amorphous InGaZnO4 of low density (5.53 g/cm³), O atom (bonded to 1 In, 1 Ga and 2 Zn; 3.96 Å from the defect) at an O vacancy holding one H (charge +1; as H on metal; the missing O was bonded to 2 In, 1 Ga and 1 Zn; nearest metals Ga at 1.8 Å, In at 2.2 Å, In at 2.6 Å, Zn at 3.6 Å and Zn at 3.7 Å)
functional: r²SCAN
remark: such values missed their lab check; a learned potential made the glass; includes a lasting rearrangement of the glass
quadrupole coupling C_Q of ¹⁷O: 3.62 MHz
field-gradient asymmetry η: 0.71